Calculated properties

r2SCAN run on TiTaCo2Si2 in Amm2, No. 38, -3.6% (010) biaxial strain, out-of-plane dimension fixed finished: mean distance to the nearest neighbour = 2.400 Å, shortest distance from Co to its first shell of neighbours = 2.365 Å, longest distance from Co to its first shell of neighbours = 2.815 Å
r2SCAN run on Mg2Cu2Al in Immm, No. 71, in the Mg2Pd2Al lattice finished: mean distance to the nearest neighbour = 2.615 Å, mean distance from the Cu site to its 10 nearest neighbours = 2.744 Å
r2SCAN run on SrTiPt2Ga in I-4m2, No. 119, -1.5% (001) biaxial strain, out-of-plane dimension fixed finished: mean distance to the nearest neighbour = 2.697 Å, shortest distance from Ga to its first shell of neighbours = 2.572 Å, longest distance from Ga to its first shell of neighbours = 2.572 Å
r2SCAN run on InScAl2Sb4 in I-4, No. 82, in the InGaAl2Sb4 lattice finished: mean distance to the nearest neighbour = 2.670 Å, mean distance from the Sc site to its 4 nearest neighbours = 2.793 Å
r2SCAN run on rhombohedral aluminum carbide, sheared by +3.38% between the [1-100] and [0001] axes finished: mean distance to the nearest neighbour = 1.958 Å, shortest distance from Al to its first shell of neighbours = 1.915 Å, longest distance from Al to its first shell of neighbours = 2.160 Å
r²SCAN+rVV10 run on hexagonal boron nitride, uniaxial [11-20] strain of +1%, laterally clamped finished: mean distance to the nearest neighbour = 1.448 Å, shortest distance from N to its first shell of neighbours = 1.448 Å, longest distance from N to its first shell of neighbours = 1.454 Å
PBEsol run on Cs2RbRhF6 in R-3, +0.75% shear strain between [11-20] and [0001] finished: mean distance to the nearest neighbour = 2.276 Å, shortest distance from Rb to its first shell of neighbours = 2.613 Å, longest distance from Rb to its first shell of neighbours = 2.636 Å
PBEsol run on BiTeO in I4/mmm, on the lattice of BiSeO finished: mean distance to the nearest neighbour = 2.425 Å, mean distance from the Te site to its first shell of neighbours = 2.621 Å
r2SCAN run on CaAl2Sb2 in R-3m, No. 166, in the CaAl2As2 lattice finished: mean distance to the nearest neighbour = 2.589 Å, mean distance from the Sb site to its 3 nearest neighbours = 2.558 Å
r2SCAN run on La3SnO in Pm-3m, +1.6% biaxial strain in the (001) plane, other dimensions held finished: mean distance to the nearest neighbour = 2.762 Å, shortest distance from La to its first shell of neighbours = 2.530 Å, longest distance from La to its first shell of neighbours = 2.571 Å
r2SCAN run on AuSn2 in R-3m, +1.5% shear strain between [11-20] and [0001] finished: mean distance to the nearest neighbour = 2.890 Å, shortest distance from Sn to its first shell of neighbours = 2.890 Å, longest distance from Sn to its first shell of neighbours = 3.457 Å
r2SCAN run on Ga7P2As3Sb2 in R3m, No. 160, in the In7P2As3Sb2 lattice finished: mean distance to the nearest neighbour = 2.612 Å, mean distance from the Ga site to its 4 nearest neighbours = 2.678 Å
r2SCAN run on K2AuBr2Cl2 in Cmmm, No. 65, -1.5% (001) biaxial strain, out-of-plane dimension fixed finished: mean distance to the nearest neighbour = 2.693 Å, shortest distance from K to its first shell of neighbours = 3.207 Å, longest distance from K to its first shell of neighbours = 3.378 Å
r2SCAN run on CaVO3 in R3c, No. 161, in the CaNbO3 lattice finished: mean distance to the nearest neighbour = 1.935 Å, mean distance from the V site to its 6 nearest neighbours = 2.042 Å
r2SCAN run on TaW5Nb2 in I4/mmm, on the lattice of TaW5Mo2 finished: mean distance to the nearest neighbour = 2.752 Å, mean distance from the Nb site to its 8 nearest neighbours = 2.752 Å
r2SCAN run on KN3 (potassium azide) in R-3m, No. 166, sheared by +6.75% between the [1-100] and [11-20] axes finished: mean distance to the nearest neighbour = 1.593 Å, shortest distance from K to its first shell of neighbours = 2.845 Å, longest distance from K to its first shell of neighbours = 2.870 Å